Simulation summary

formula  symmetry  system  theory  net magnetic moment μ [μB per atom]
Ni3Pd3CoMn  P-4m2  (001) in-plane biaxial strain of -3%  r2SCAN  1.14
InSbNi2O6  R3  -  r2SCAN  0.00